First-principles data

Experiment gives GaSb (F-43m) a longitudinal speed of sound of 4.26 km/s (298 K), a transverse speed of sound of 2.52 km/s and a Debye temperature of 265 K. When zinc-blende gallium(III) antimonide is calculated with LDA, the longitudinal wave speed c$_L$ in a polycrystal is 4.119 km s⁻¹, the polycrystalline transverse sound velocity is 2.365 km s⁻¹ and the Debye temperature (elastic) is 257.1 K. When SiPb (P63mc) is calculated with SevenNet-0 (machine-learned potential), the mean atomic volume is 31.5 Å3/atom. We ran PET-OMat-S (machine-learned potential) on Cd2Zn6S6TeSe (Pm) and found that its mean atomic volume is 23.2 Å3/atom. When Hf$_4$C$_3$N (R$\bar{3}$m) (-0.5% in-plane biaxial strain, (0001)-oriented (pseudocubic {111})) is calculated with PBE, the lattice constant a is 3.256 Å and the lattice parameter c is 32.14 Å.